DFT results

formula  symmetry  case  theory  remark  formation enthalpy [eV]
hexagonal BaZnGa  P6_3/mmc  neutral zinc vacancy (VZn), 24-atom cell, from the pure elements  r²SCAN+SOC  -  0.86
triclinic K3ReC4N4O2  P-1  neutral carbon vacancy (VC) (site 2 of 2), 28-atom cell, from the pure elements  MACE-MPA-0 (machine-learned potential)  -  1.96
trigonal Zr3NiAuCuAl3  P3  neutral boron in an interstitial position (B_{i}), 27-atom cell, from the pure elements  PBEsol  -  0.59
monoclinic Zr2Ta2MoC5  C2/m  neutral zirconium vacancy (VZr), 30-atom cell, from the pure elements  optB88-vdW  doubtful: it includes the strain energy of another functional's geometry  5.43
monoclinic In3Ga3As4Sb2  Pm  neutral arsenic vacancy (VAs) (site 3 of 4), 24-atom cell, from the pure elements  optB88-vdW  doubtful: it includes the strain energy of another functional's geometry  1.52
orthorhombic Zr6NO2  Pnnm  neutral nitrogen vacancy (VN), 36-atom cell, from the pure elements  r²SCAN+D3(BJ)-ATM  -  4.04
tetragonal CaPt2AlSi  P4/nmm  neutral carbon in an interstitial position (C_{i}), 30-atom cell, from the pure elements  PBEsol  -  2.00
alpha-Y2NCl3  -  neutral nitrogen vacancy (VN), 24-atom cell, from the pure elements  SCAN+rVV10  doubtful: it includes the strain energy of another functional's geometry  5.18
monoclinic ordered In0.5Ga0.125Al0.375P  Cm  neutral indium vacancy (VIn) (site 3 of 3), 32-atom cell, from the pure elements  BEEF-vdW  doubtful: it includes the strain energy of another functional's geometry  2.69
trigonal ordered Hf0.5Zr0.5S0.5Se1.5  P-3m1  neutral sulfur on the selenium site (SSe) (site 3 of 3), 48-atom cell, from the pure elements  optB88-vdW  doubtful: it includes the strain energy of another functional's geometry  -0.63
trigonal Nb10Ge7  P-31m  neutral niobium vacancy (VNb) (site 2 of 3), 34-atom cell, Ge-rich  r²SCAN+SOC  -  1.02
Sr2LaTaO6  P21/c  neutral Sr vacancy, 40-atom cell, from the pure elements  SevenNet-l3i5+D3(BJ) (machine-learned potential)  -  7.48
orthorhombic La2Pd4Ga3Si  C222  neutral palladium vacancy (VPd) (site 3 of 3), 30-atom cell, from the pure elements  r²SCAN+rVV10  -  2.05
Ag9In2Ga  P4/mmm  neutral Ag-on-In antisite, 24-atom cell, from the pure elements  PET-OMat-S (machine-learned potential)  -  0.02
L11 PdAg  R-3m  neutral silver vacancy (VAg), 32-atom cell, Pd-rich  LDA  doubtful: it includes the strain energy of another functional's geometry  1.65
Ca2Zn3Ga4Si  P-4m2  neutral Zn vacancy (5-fold site), 30-atom cell, from the pure elements  r2SCAN  -  0.95